Computed values

| compound | system | theory | remark | internuclear distance of the oxygen-carbon bond [angstrom] | internuclear distance of the oxygen-aluminum bond [angstrom] | accepted H-bond length (H···acceptor, O donor) [angstrom] | height relative to the topmost heavy atom of the surface before adsorption [angstrom] |
|---|---|---|---|---|---|---|---|
| α-cristobalite SiO₂(101) surface with 4.9 single silanol groups per nm² | O atom (in C3H9AlNO; bonded to C and Al; accepting an H bond from O) of the adsorbed product of the step O-AlMe(OiPr)* + NH3 → O-Al(NH2)(OiPr)* + CH4 (earlier: AlMe2(OiPr) monomer binds at O-H and loses Me as CH4), surface coverage 0.61 nm⁻² | r²SCAN+rVV10 | the product may have lower forms | 1.42 | 1.72 | 1.78 | 1.4 |